Computed values

monoclinic Rb2LaBiS4 (space group #10), Sr atom occupying a La lattice site, 1 out of 4 by HSE => calculated widest gap near the Fermi level 2.472 eV, calculated gap between filled and empty levels 0.000 eV
Mg2CdZn5O8 (space group P3m1), neutral Cd vacancy, 64-atom cell, from the pure elements by DFT-LDA (remark: doubtful: it includes the strain energy of another functional's geometry) => formation energy 4.81 eV
hexagonal Co2AgAl (11-20) (space group #187), 8.0 Å thin film by r²SCAN => surface energy 1.43 J/m2
Mg4Zr4ZnCd (space group Cmmm) by GGA-PBEsol => bulk modulus 69 GPa